PBEsol gives the calcium palladium phosphide CaPd₂P₂ (I4/mmm, no. 139) (+3% biaxial strain in the (001) plane) a frequency of the lowest Γ-point optical mode (negative values denote imaginary frequencies) of 82.72 cm-1.
SevenNet-l3i5 (machine-learned potential) predicts that HfV₂GeO₈ (P-4m2, no. 115) has a frequency of the lowest Γ-point optical mode (negative values denote imaginary frequencies) of -88.39 cm-1.